Computed values

Calculations on the reaction Rh(hfac)(CO)2* → Rh(hfac)(CO)* + CO* on Rh(111) precovered with 7.6 H per nm² (1.57 nm² cell, hfac: hexafluoroacetylacetonate) with harmonic transition-state theory on r2SCAN+rVV10//rev-vdW-DF2 (remark: the same calculation in rev-vdW-DF2 missed its lab check on clean surfaces' barriers; the barrier may be too high, as the path starts above the reactants' lowest state; the slab's lower magnetic state isn't used; may be too fast, as any rise to the separated fragments isn't counted) yield a log10 of the forward rate constant in s⁻¹ (200 °C) of 9.7, a log10 of the forward rate constant in s⁻¹ (300 °C) of 10.2, a log10 of the forward rate constant in s⁻¹ (400 °C) of 10.5 and a log10 of the reaction probability per collision from the gas (300 °C, if the layer doesn't block it) of 0.0.

With harmonic transition-state theory on RPBE//rev-vdW-DF2, we obtain for SiClCH3* → CH3* + SiCl* on Si-terminated Mo5Si3(110) a log10 of the forward rate constant in s⁻¹ (200 °C) of -4.6, a log10 of the forward rate constant in s⁻¹ (300 °C) of -1.5, a log10 of the forward rate constant in s⁻¹ (400 °C) of 0.6 and a log10 of the backward rate constant in s⁻¹ (300 °C, per site at unit coverages) of 2.5.

With harmonic transition-state theory on RPBE//rev-vdW-DF2, we obtain for the elementary step HCOOH* → HCOO* + H* on the Ru(0001) surface precovered by 3.1 Me-amd nm⁻² (1.59 nm² cell, Me-amd: N,N'-dimethylacetamidinate) (remark: the reactant is unbound in this method, so this means little) a log10 of the forward rate constant in s⁻¹ (200 °C) of 7.5, a log10 of the forward rate constant in s⁻¹ (300 °C) of 8.3 and a log10 of the forward rate constant in s⁻¹ (400 °C) of 8.9.

Calculations on the reaction Ir(hfac)(CO)2* + O* → Ir(CO)2* + CF3C(O)2CHC(CF3)O* on Ir(100) (hfac: hexafluoroacetylacetonate) with harmonic transition-state theory on RPBE//rev-vdW-DF2 (remark: only an estimate, as no saddle converged) yield a log10 of the forward rate constant in s⁻¹ (200 °C, per site at unit coverages) of -4.3, a log10 of the forward rate constant in s⁻¹ (300 °C, per site at unit coverages) of -1.3, a log10 of the forward rate constant in s⁻¹ (400 °C, per site at unit coverages) of 0.8 and a log10 of the backward rate constant in s⁻¹ (300 °C, per site at unit coverages) of -1.8.

Calculations on CH2CHNH2* → CHCHNH2* + H* on the Al-terminated NiAl(100) surface with harmonic transition-state theory on r2SCAN+rVV10//rev-vdW-DF2 (remark: the same calculation in rev-vdW-DF2 missed its lab check on barriers) yield a log10 of the forward rate constant in s⁻¹ (200 °C) of 0.1, a log10 of the forward rate constant in s⁻¹ (300 °C) of 2.4, a log10 of the forward rate constant in s⁻¹ (400 °C) of 4.0, a log10 of the backward rate constant in s⁻¹ (300 °C, per site at unit coverages) of -0.5 and a log10 of the reaction probability per collision from the gas (300 °C) of 0.0.

With harmonic transition-state theory on rev-vdW-DF2, we obtain for the reaction Ti(N(CH3)2)4* → Ti(CH3NCH2)(N(CH3)2)3* + H* on Si-terminated C54-TiSi2(111) precovered with 3.9 N(CH3)2 per nm² (slab area 1.82 × 10⁻¹⁴ cm² per cell) (remark: this method missed its lab check on clean surfaces' barriers; the search may have missed a lower arrangement of the layer; may be too fast, as any rise to the separated fragments isn't counted) a log10 of the forward rate constant in s⁻¹ (200 °C) of -3.5, a log10 of the forward rate constant in s⁻¹ (300 °C) of -0.7, a log10 of the forward rate constant in s⁻¹ (400 °C) of 1.2 and a log10 of the reaction probability per collision from the gas (300 °C, if the layer doesn't block it) of -14.4.

Calculations on the reaction Hf(CH3)2Cp2* → Hf(CH3)Cp2* + CH3* on Hf/N-terminated HfN(100) with harmonic transition-state theory on RPBE//rev-vdW-DF2 (remark: an adsorbed state has a lower form, perhaps behind a barrier; the reactant is unbound in this method, so this means little) yield a log10 of the forward rate constant in s⁻¹ (200 °C) of 0.3, a log10 of the forward rate constant in s⁻¹ (300 °C) of 2.3 and a log10 of the forward rate constant in s⁻¹ (400 °C) of 3.7.

With harmonic transition-state theory on optB88-vdW//rev-vdW-DF2, we obtain for the H-loss step SiH3N(C(CH3)(NCH3))(CH3)* → SiH2N(C(CH3)(NCH3))(CH3)* + H* on the mixed Ni/Si-terminated NiSi(010) slab (axes b < a < c) (remark: the same calculation in rev-vdW-DF2 missed its lab check on barriers; it probably has a faster way to split) a log10 of the forward rate constant in s⁻¹ (200 °C) of 12.6, a log10 of the forward rate constant in s⁻¹ (300 °C) of 12.6, a log10 of the forward rate constant in s⁻¹ (400 °C) of 12.6, a log10 of the backward rate constant in s⁻¹ (300 °C, per site at unit coverages) of 5.3 and a log10 of the reaction probability per collision from the gas (300 °C) of 0.0.

With harmonic transition-state theory on RPBE//rev-vdW-DF2, we obtain for the AlBr–Br bond-breaking step AlBr2* → AlBr* + Br* on Al-terminated D023-ZrAl3(110) a log10 of the forward rate constant in s⁻¹ (200 °C) of 10.3, a log10 of the forward rate constant in s⁻¹ (300 °C) of 10.7, a log10 of the forward rate constant in s⁻¹ (400 °C) of 11.0 and a log10 of the backward rate constant in s⁻¹ (300 °C, per site at unit coverages) of 10.6.

Calculations on the reaction Ni(CH2CHCH2)(Cp)* → Ni(CH2CHCH)(Cp)* + H* on Ni-terminated δ-Ni2Si(100) (axes b < a < c) precovered with 4.8 I per nm² (slab area 1.05 × 10⁻¹⁴ cm² per cell) with harmonic transition-state theory on rev-vdW-DF2 (remark: this method missed its lab check on clean surfaces' barriers; the barrier may be too high, as the path starts above the reactants' lowest state; the layer rearranges into a higher form than its reference, and a lower one may exist; may be too fast, as any rise to the separated fragments isn't counted) yield a log10 of the forward rate constant in s⁻¹ (200 °C) of 0.0, a log10 of the forward rate constant in s⁻¹ (300 °C) of 2.2, a log10 of the forward rate constant in s⁻¹ (400 °C) of 3.7 and a log10 of the reaction probability per collision from the gas (300 °C, if the layer doesn't block it) of -8.6.

Calculations on acetylacetonate ligand transfer to the Al/Ru-terminated RuAl(110) surface (AlH2(acac)* → AlH2* + acac*) (acac: acetylacetonate) with harmonic transition-state theory on r2SCAN+rVV10//rev-vdW-DF2 (remark: the same calculation in rev-vdW-DF2 missed its lab check on barriers; only an estimate, as no saddle converged; the slab's lower magnetic state isn't used) yield a log10 of the forward rate constant in s⁻¹ (200 °C) of -16.5, a log10 of the forward rate constant in s⁻¹ (300 °C) of -11.8, a log10 of the forward rate constant in s⁻¹ (400 °C) of -8.5, a log10 of the backward rate constant in s⁻¹ (300 °C, per site at unit coverages) of -0.6 and a log10 of the reaction probability per collision from the gas (300 °C) of 0.0.

With harmonic transition-state theory on RPBE//rev-vdW-DF2, we obtain for adsorbed AlCl4 → adsorbed AlCl3 + adsorbed Cl on θ-CuAl2(101) with Al/Cu termination a log10 of the forward rate constant in s⁻¹ (200 °C) of 9.2, a log10 of the forward rate constant in s⁻¹ (300 °C) of 9.7, a log10 of the forward rate constant in s⁻¹ (400 °C) of 10.1 and a log10 of the backward rate constant in s⁻¹ (300 °C, per site at unit coverages) of 5.2.

With harmonic transition-state theory on r2SCAN+rVV10//rev-vdW-DF2, we obtain for the decomposition of surface-bound IrCl3 to surface-bound IrCl2 and Cl on Si-terminated IrSi(011) (b < a < c) bearing an Ir precoverage of 19.1 per nm² (slab area 1.57 × 10⁻¹⁴ cm² per cell) (remark: the same calculation in rev-vdW-DF2 missed its lab check on clean surfaces' barriers; the surface itself rearranges; an adsorbed state may be short-lived; it may split as it lands; may be too fast, as any rise to the separated fragments isn't counted) a log10 of the forward rate constant in s⁻¹ (200 °C) of 12.2, a log10 of the forward rate constant in s⁻¹ (300 °C) of 12.2 and a log10 of the forward rate constant in s⁻¹ (400 °C) of 12.3.

With harmonic transition-state theory on r2SCAN+rVV10//rev-vdW-DF2, we obtain for the reaction ScCp3* → Sc(cyclo[CCHCHCHCH])Cp2* + H* on Al/Sc-terminated Al3Sc(111) precovered with 15.3 Al per nm² (slab area 2.03 × 10⁻¹⁴ cm² per cell) (remark: the same calculation in rev-vdW-DF2 missed its lab check on clean surfaces' barriers; the surface itself rearranges; the barrier may be too high, as the path starts above the reactants' lowest state; a lower path, on which other bonds change too, may exist; the barrier may be too low, as DFT didn't follow the whole path; may be too fast, as any rise to the separated fragments isn't counted) a log10 of the forward rate constant in s⁻¹ (200 °C) of 3.6, a log10 of the forward rate constant in s⁻¹ (300 °C) of 5.1 and a log10 of the forward rate constant in s⁻¹ (400 °C) of 6.2.

Calculations on the reaction CoCl2* + Si* → CoCl* + SiCl* on Co/Si-terminated CoSi2(110) with harmonic transition-state theory on RPBE//rev-vdW-DF2 (remark: the saddle is only one stage's, and another may be higher; DFT didn't follow the whole path) yield a log10 of the forward rate constant in s⁻¹ (200 °C, per site at unit coverages) of 8.2, a log10 of the forward rate constant in s⁻¹ (300 °C, per site at unit coverages) of 9.0, a log10 of the forward rate constant in s⁻¹ (400 °C, per site at unit coverages) of 9.6 and a log10 of the backward rate constant in s⁻¹ (300 °C, per site at unit coverages) of -3.8.

Calculations on the surface reaction SiBr3CH3(a) → SiBr2CH3(a) + Br(a) on the Si termination of hexagonal MoSi2(10-11) with harmonic transition-state theory on optB88-vdW//rev-vdW-DF2 (remark: the same calculation in rev-vdW-DF2 missed its lab check on barriers; the surface itself rearranges) yield a log10 of the forward rate constant in s⁻¹ (200 °C) of 4.5, a log10 of the forward rate constant in s⁻¹ (300 °C) of 5.9, a log10 of the forward rate constant in s⁻¹ (400 °C) of 6.9, a log10 of the backward rate constant in s⁻¹ (300 °C, per site at unit coverages) of -1.1 and a log10 of the reaction probability per collision from the gas (300 °C) of -5.5.

With harmonic transition-state theory on rev-vdW-DF2, we obtain for the reaction CH3CH* + O* → CH3C* + OH* on the Pt(111) surface (remark: this method missed its lab check on barriers; the path may rise further; only an estimate, as no saddle converged) a log10 of the forward rate constant in s⁻¹ (200 °C, per site at unit coverages) of 0.9, a log10 of the forward rate constant in s⁻¹ (300 °C, per site at unit coverages) of 2.9, a log10 of the forward rate constant in s⁻¹ (400 °C, per site at unit coverages) of 4.4 and a log10 of the backward rate constant in s⁻¹ (300 °C, per site at unit coverages) of -4.2.

Calculations on the reaction ZrI* + H* → Zr* + HI* on Si-terminated ZrSi2(021) (axes c < a < b) with harmonic transition-state theory on optB88-vdW//rev-vdW-DF2 (remark: the same calculation in rev-vdW-DF2 missed its lab check on barriers; the path's real top is probably higher; probably too high; only an estimate, as no saddle converged) yield a log10 of the forward rate constant in s⁻¹ (200 °C, per site at unit coverages) of -13.3, a log10 of the forward rate constant in s⁻¹ (300 °C, per site at unit coverages) of -8.4, a log10 of the forward rate constant in s⁻¹ (400 °C, per site at unit coverages) of -5.0 and a log10 of the backward rate constant in s⁻¹ (300 °C, per site at unit coverages) of 12.4.

Calculations on CH3CH2CH2* → CH3CHCH2* + H* on the Al-terminated Ni2Al3(10-11) surface with harmonic transition-state theory on optB88-vdW//rev-vdW-DF2 (remark: the same calculation in rev-vdW-DF2 missed its lab check on barriers) yield a log10 of the forward rate constant in s⁻¹ (200 °C) of 3.2, a log10 of the forward rate constant in s⁻¹ (300 °C) of 4.9, a log10 of the forward rate constant in s⁻¹ (400 °C) of 6.2 and a log10 of the backward rate constant in s⁻¹ (300 °C, per site at unit coverages) of 2.1.

With harmonic transition-state theory on rev-vdW-DF2, we obtain for the AlH2(acac)* to AlH(acac)* + H* conversion on the (110) surface of molybdenum (acac: acetylacetonate) (remark: this method missed its lab check on barriers) a log10 of the forward rate constant in s⁻¹ (200 °C) of 12.9, a log10 of the forward rate constant in s⁻¹ (300 °C) of 13.0, a log10 of the forward rate constant in s⁻¹ (400 °C) of 13.1, a log10 of the backward rate constant in s⁻¹ (300 °C, per site at unit coverages) of 10.3 and a log10 of the reaction probability per collision from the gas (300 °C) of 0.0.

Calculations on I loss from AlI3* to give AlI2* and I* on the Al-terminated (110) facet of Al3Ta already carrying 7.2 Br adatoms per nm² (slab area 1.4 × 10⁻¹⁴ cm² per cell) with harmonic transition-state theory on rev-vdW-DF2 (remark: this method missed its lab check on clean surfaces' barriers; the surface itself rearranges; the layer rearranges into a lower form than its reference; an adsorbed state may be short-lived; the layer has a lower arrangement that the search missed; counts from the reactant's rearranged layer; may include a further rebuilding of the surface; may be too fast, as any rise to the separated fragments isn't counted) yield a log10 of the forward rate constant in s⁻¹ (200 °C) of 3.8, a log10 of the forward rate constant in s⁻¹ (300 °C) of 5.3 and a log10 of the forward rate constant in s⁻¹ (400 °C) of 6.3.

Calculations on the surface reaction HfCl4* + SiCl3* → HfCl3* + SiCl4* on an Si-terminated (210) slab of HfSi (axes b < c < a) with harmonic transition-state theory on optB88-vdW//rev-vdW-DF2 (remark: the same calculation in rev-vdW-DF2 missed its lab check on barriers; further bonds break past the saddle) yield a log10 of the forward rate constant in s⁻¹ (200 °C, per site at unit coverages) of -10.8, a log10 of the forward rate constant in s⁻¹ (300 °C, per site at unit coverages) of -6.4, a log10 of the forward rate constant in s⁻¹ (400 °C, per site at unit coverages) of -3.3 and a log10 of the backward rate constant in s⁻¹ (300 °C, per site at unit coverages) of 13.1.

Calculations on the reaction TiCpCl3* + H* → TiCpCl2* + HCl* on N/Ti-terminated TiN(100) with harmonic transition-state theory on optB88-vdW//rev-vdW-DF2 (remark: the same calculation in rev-vdW-DF2 missed its lab check on barriers; an adsorbed state has a lower form, perhaps behind a barrier; only an estimate, as no saddle converged; a reactant or product has no intact minimum) yield a log10 of the forward rate constant in s⁻¹ (200 °C, per site at unit coverages) of 3.1, a log10 of the forward rate constant in s⁻¹ (300 °C, per site at unit coverages) of 4.7 and a log10 of the forward rate constant in s⁻¹ (400 °C, per site at unit coverages) of 5.8.